Simulation summary

r2SCAN, from the optical spectrum run on calcium yttrium carbide Ca3Y2C10 (Immm) finished: Drude plasma energy ħω_p = 4.03 eV
r2SCAN+rVV10, from the optical spectrum run on Tm3S4 (C2/m) finished: Drude plasma energy ħω_p = 3.55 eV
r2SCAN, from the optical spectrum run on intermetallic ZnAl (P63/mmc) finished: Drude plasma energy ħω_p = 7.97 eV
r2SCAN, from the optical spectrum run on Nb3WTe7Se (R3m) finished: Drude plasma energy ħω_p = 2.20 eV
r2SCAN, from the optical spectrum run on TaNb3S8 (P-6m2) finished: Drude plasma energy ħω_p = 2.89 eV
r2SCAN, from the optical spectrum run on strontium lanthanum carbide SrLaC4 (P2/c) finished: Drude plasma energy ħω_p = 3.28 eV
r2SCAN, from the optical spectrum run on Lu3GeS2 (Immm) finished: Drude plasma energy ħω_p = 4.43 eV
r2SCAN, from the optical spectrum run on HfTiN2 (P63/mmc), wavelength: 633, thickness: 10 finished: Drude plasma energy ħω_p = 3.36 eV
PBEsol, from the optical spectrum run on Nb2ON2F (Cmmm), wavelength: 633, thickness: 10 finished: Drude plasma energy ħω_p = 4.64 eV
r2SCAN, from the optical spectrum run on potassium strontium silicide K3SrSi8 (P6/mmm) finished: Drude plasma energy ħω_p = 4.52 eV
r2SCAN, from the optical spectrum run on Sn5As2Te2 (P-3m1) finished: Drude plasma energy ħω_p = 2.74 eV
r2SCAN, from the optical spectrum run on Sr2Ti2O5 (P42/mmc), wavelength: 633, thickness: 10 finished: Drude plasma energy ħω_p = 3.12 eV